| Compound | Symmetry | Method | Result |
|---|---|---|---|
| Cd2BeSeTe2 | Imm2 | DFT (r2SCAN) | ΔE_f -0.54 eV atom⁻¹ |
| Ag3 Nb1 Se4 | P-43m, #215 | PET-OMat-S (machine-learned potential) | longitudinal sound speed in the polycrystalline material 2.644 km s⁻¹; transverse acoustic velocity v_T in polycrystalline form 1.397 km s⁻¹; elastic Debye temperature θ_D 149.0 K |